First-principles data

Task: estimate the r²SCAN+rVV10 result for monoclinic KCaCuCl$_{4}$ [P2$_{1}$/m, No. 11].
Answer: distance to the next valence band 0.03 eV

Task: estimate the r²SCAN+rVV10 result for monoclinic C$_{6}$H$_{8}$CaO$_{7}$ [C2/m, No. 12].
Answer: distance to the next valence band 0.16 eV

Q: What does DFT-r2SCAN give for Sr2WO5 [Cmcm]?
A: The distance to the next valence band is 0.00 eV.

Q: What does DFT-r2SCAN give for euclase (BeAlSiO$_{4}$(OH))?
A: The distance to the next valence band is 0.00 eV.

Q: What does DFT-r2SCAN give for monoclinic Na$_{2}$(SH)Br [P2$_{1}$/m, No. 11]?
A: The distance to the next valence band is 0.22 eV.

Q: What does DFT-r2SCAN give for orthorhombic Na$_{3}$MoO$_{4}$F [Pnma, No. 62]?
A: The distance to the next valence band is 0.00 eV.

Task: estimate the r²SCAN+rVV10 result for tetragonal Rb$_{3}$GeCl$_{7}$ [P4/mbm, No. 127].
Answer: distance to the next valence band 0.00 eV

Task: estimate the r²SCAN+rVV10 result for rhombohedral K$_{3}$Pm$_{3}$ThSe$_{8}$ [R$\bar{3}$m, No. 166].
Answer: distance to the next valence band 0.00 eV

Q: What does r²SCAN+rVV10 give for C3H11AlOSi [C2/c]?
A: The distance to the next valence band is 0.04 eV.

Task: estimate the DFT-r2SCAN result for zircon-type PbThV$_{2}$O$_{8}$ [I$\bar{4}$m2, No. 119].
Answer: distance to the next valence band 1.10 eV

Q: What does DFT-r2SCAN give for Li5AgS3 [C2/c]?
A: The distance to the next valence band is 0.06 eV.

Task: estimate the DFT-r2SCAN result for K5Li2NdF10 [Pnma].
Answer: distance to the next valence band 0.00 eV

Q: What does DFT-r2SCAN give for tetragonal Zr$_{3}$Ni$_{4}$Sb$_{2}$As$_{2}$ [I$\bar{4}$2m, No. 121]?
A: The distance to the next valence band is 0.00 eV.

Task: estimate the DFT-r2SCAN result for TlNb(AsO4)2 [P-3m1].
Answer: distance to the next valence band 0.14 eV

Task: estimate the r²SCAN+rVV10 result for triclinic Ag$_{2}$CdIBr$_{3}$ [P1, No. 1].
Answer: distance to the next valence band 0.02 eV

Task: estimate the r²SCAN+rVV10 result for rhombohedral BaSrS$_{2}$ [R3m, No. 160].
Answer: distance to the next valence band 0.23 eV

Q: What does r²SCAN+rVV10 give for triclinic C$_{6}$H$_{12}$Cl$_{4}$N$_{2}$O$_{2}$Sn [P$\bar{1}$, No. 2]?
A: The distance to the next valence band is 0.01 eV.

Q: What does r²SCAN+rVV10 give for CsMg2In2Cl7 [R32]?
A: The distance to the next valence band is 0.58 eV.

Task: estimate the DFT-r2SCAN result for Na3LiTi2F12 [P-421c].
Answer: distance to the next valence band 0.00 eV

Task: estimate the r²SCAN+rVV10 result for orthorhombic GeBr$_{3}$Cl [Pmn2$_{1}$, No. 31].
Answer: distance to the next valence band 0.00 eV

Q: What does r²SCAN+rVV10 give for triclinic C$_{18}$H$_{16}$CdN$_{14}$O$_{2}$ [P$\bar{1}$, No. 2]?
A: The distance to the next valence band is 0.20 eV.

Task: estimate the DFT-r2SCAN result for cubic ZrP$_{2}$O$_{7}$ [Pa$\bar{3}$, No. 205].
Answer: distance to the next valence band 0.00 eV

Task: estimate the r²SCAN+rVV10 result for triclinic C$_{12}$H$_{10}$BiCl$_{3}$N$_{2}$ [P$\bar{1}$, No. 2].
Answer: distance to the next valence band 0.01 eV

Q: What does DFT-r2SCAN give for orthorhombic K$_{2}$PtS$_{2}$ [Immm, No. 71]?
A: The distance to the next valence band is 0.90 eV.

Q: What does r²SCAN+rVV10 give for monoclinic Ag$_{2}$HgGeSe$_{3}$S [Cm, No. 8]?
A: The distance to the next valence band is 0.09 eV.

Q: What does DFT-r2SCAN give for monoclinic K$_{3}$Na$_{2}$NpO$_{6}$ [C2/m, No. 12]?
A: The distance to the next valence band is 0.00 eV.

Task: estimate the r²SCAN+rVV10 result for monoclinic C$_{40}$H$_{16}$Br$_{2}$N$_{8}$O$_{2}$ [C2, No. 5].
Answer: distance to the next valence band 0.27 eV

Q: What does DFT-r2SCAN give for orthorhombic YAg$_{5}$Se$_{4}$ [Immm, No. 71]?
A: The distance to the next valence band is 0.29 eV.

Task: estimate the DFT-r2SCAN result for monoclinic Zn$_{2}$O(SO$_{4}$) [C2/m, No. 12].
Answer: distance to the next valence band 0.11 eV

Q: What does r²SCAN+rVV10 give for rhombohedral InCl$_{3}$ [R$\bar{3}$, No. 148]?
A: The distance to the next valence band is 0.00 eV.

Q: What does r²SCAN+rVV10 give for Rb5Br4F [I4]?
A: The distance to the next valence band is 0.00 eV.

Task: estimate the DFT-r2SCAN result for tetragonal Ba$_{5}$Al$_{3}$F$_{19}$ [I4/m, No. 87].
Answer: distance to the next valence band 0.00 eV